Simulation summary

At the DFT-HSE06 level, SiO2 in R-3m shows a calculated band gap of 7.11 eV. In experiments on SiO2 (phase not stated), the band gap is 9.0 eV (300 K).
According to DFT-HSE06, Ba3 Na2 O4 in R$\bar{3}$m, No. 166 has a calculated band gap of 3.82 eV.
At the DFT-HSE06 level, anatase (TiO$_{2}$) shows a calculated band gap of 3.62 eV. In the lab, it shows a band gap of 3.15 eV (anatase).
According to DFT-HSE06, ZrTa2O7 in Cm has a calculated band gap of 4.45 eV.
According to DFT-HSE06, Ge1 Mg2 N4 Sn1 in Pc, No. 7 has a calculated band gap of 3.10 eV.
According to DFT-HSE06, Al1 Hg8 Sb1 Si2 Te16 in P$\bar{4}$, No. 81 has a calculated band gap of 0.34 eV.
At the DFT-HSE06 level, RbGa3O5 in R-3c shows a calculated band gap of 4.59 eV.
According to r²SCAN+D4, CdI2-type SiS$_{2}$ has a calculated band gap of 1.73 eV.
According to DFT-HSE06, I7 Nb3 in Cmce, No. 64 has a calculated band gap of 0.92 eV.
According to DFT-HSE06, Cs1 Ir1 O8 S2 in C2/m, No. 12 has a calculated band gap of 3.72 eV.
At the r²SCANh level, C24 Ca11 Zn1 in Pm, No. 6 shows a calculated band gap of 3.32 eV.
According to DFT-r2SCAN, Ta3C2Sb2 in R-3m has a calculated band gap of 0.00 eV.